Simulation summary

According to optB88-vdW//r2SCAN+rVV10, the reaction [C4H9S]* + MoCl5 → Cl* + [C4H9S]MoCl4 at a full inhibitor layer of butanethiol (bound by BuSH + F* → C4H9S* + HF; 4.2 per nm²) on amorphous HfO2 with 6.7 F per nm² (1.19 nm² cell) (remark: not checked against measurements; one patch of a glass that a learned potential made; the slab has a lower form) has a reaction energy to the adsorbed products, relative to the separated reactants of -1.38 eV and a reaction energy to the fully separated products, referenced to the separated reactants of -0.50 eV.
At the transition-state theory on r2SCAN+rVV10 level, the reaction MoCl5 → MoCl4* + Cl* at a full inhibitor layer of 1,3-diisopropylimidazol-2-ylidene (bound by IiPr → C9H15N2* + ½ H2; 1.7 per nm²) on bare TiN(100) (1.78 nm² cell, gas at 10 Pa) (remark: not checked against measurements; its electronic state is in doubt; no saddle was found; the products lie above the transition state; with estimated vibrations) shows a lg(rf / s⁻¹) per site, reverse reaction excluded, T = 400 °C of 4.1.